DFT results

HfO₂ (Pca2₁, #29), pair made of fluorine replacing oxygen and titanium replacing hafnium, charge 0, spin 1/2, on the O site with 3 Hf at a mean 2.10 Å, about C1 symmetry, nucleus: O with 1 Ti at 2.10 Å and 3 Hf at 2.12 to 2.23 Å, 2.1 Å from the atom with the most spin; HSE (remark: the electron may be partly the host's own); smallest-magnitude principal value of the ¹⁷O hyperfine tensor -1.56 MHz; ¹⁷O principal hyperfine coupling constant (middle by magnitude) 4.86 MHz; largest-magnitude principal value of the ¹⁷O hyperfine tensor 5.03 MHz; core correction A_1c to the ¹⁷O Fermi-contact hyperfine coupling 0.43 MHz
alpha-Al2O3 (R-3c), Ga on Al's site next to a vacancy of O, charge -1, spin 1/2, about C1 symmetry, nucleus: O with 4 Al at 1.85 to 2.01 Å, 2.95 Å from the atom with the most spin; HSE; smallest-magnitude principal value of the ¹⁷O hyperfine tensor -33.9 MHz; ¹⁷O principal hyperfine coupling constant (middle by magnitude) -34.0 MHz; largest-magnitude principal value of the ¹⁷O hyperfine tensor -45.6 MHz; core correction A_1c to the ¹⁷O Fermi-contact hyperfine coupling 2.30 MHz
monoclinic ZrO₂, pair made of germanium replacing zirconium and a fluorine interstitial, charge 0, spin 1/2, about C1 symmetry, nucleus: O with 1 O at 2.07 Å and 3 Zr at 2.21 to 2.25 Å, part of the defect and with the most spin; HSE (remark: a lower, rearranged state exists); smallest-magnitude principal value of the ¹⁷O hyperfine tensor 42.0 MHz; ¹⁷O principal hyperfine coupling constant (middle by magnitude) 42.6 MHz; largest-magnitude principal value of the ¹⁷O hyperfine tensor -253 MHz; core correction A_1c to the ¹⁷O Fermi-contact hyperfine coupling 85.8 MHz
β-Ga₂O₃, pair made of calcium replacing gallium and a vacant oxygen site, charge 0, spin 1/2, on the O site with 3 Ga at a mean 1.91 Å and the Ga site with 6 O at a mean 2.00 Å, about C1 symmetry, nucleus: O with 3 Ga at 1.85 to 1.97 Å, 3.28 Å from the atom with the most spin; HSE (remark: this charge is never the stable one); smallest-magnitude principal value of the ¹⁷O hyperfine tensor -11.8 MHz; ¹⁷O principal hyperfine coupling constant (middle by magnitude) -11.9 MHz; largest-magnitude principal value of the ¹⁷O hyperfine tensor -17.9 MHz; core correction A_1c to the ¹⁷O Fermi-contact hyperfine coupling 1.30 MHz
alpha-quartz SiO₂, pair made of hafnium replacing silicon and nitrogen replacing oxygen, charge +2, spin 1/2, about C1 symmetry, nucleus: O with 1 Si at 1.63 Å and 1 Hf at 1.91 Å, 2.74 Å from the atom with the most spin; HSE; smallest-magnitude principal value of the ¹⁷O hyperfine tensor -2.33 MHz; ¹⁷O principal hyperfine coupling constant (middle by magnitude) -2.87 MHz; largest-magnitude principal value of the ¹⁷O hyperfine tensor -12.2 MHz; core correction A_1c to the ¹⁷O Fermi-contact hyperfine coupling 2.56 MHz
tetragonal SrTiO3 (I4/mcm), vanadium (V, which isn't a vacancy) on Ti's site, charge 0, spin 1/2, about C1 symmetry, nucleus: O with 2 Ti at 1.90 to 2.00 Å and 2 Sr at 2.69 to 2.72 Å, 4.29 Å from the atom with the most spin, mean of 2 alike; HSE (remark: some of the distortion may be the host's own); smallest-magnitude principal value of the ¹⁷O hyperfine tensor 0.20 MHz; ¹⁷O principal hyperfine coupling constant (middle by magnitude) 0.23 MHz; largest-magnitude principal value of the ¹⁷O hyperfine tensor -1.30 MHz; core correction A_1c to the ¹⁷O Fermi-contact hyperfine coupling 0.28 MHz
ordered Hf₀.₅Zr₀.₅O₂ (Pc, #7), pair made of silicon replacing hafnium and silicon replacing hafnium, polar orthorhombic phase, Hf and Zr in alternate (001) planes, charge +1, spin 1/2, about C1 symmetry, nucleus: O with 1 Si at 1.75 Å and 2 Zr at 2.18 to 2.32 Å, 2.21 Å from the atom with the most spin; HSE (remark: a lower, rearranged state exists); smallest-magnitude principal value of the ¹⁷O hyperfine tensor -5.65 MHz; ¹⁷O principal hyperfine coupling constant (middle by magnitude) -6.07 MHz; largest-magnitude principal value of the ¹⁷O hyperfine tensor -128 MHz; core correction A_1c to the ¹⁷O Fermi-contact hyperfine coupling 34.5 MHz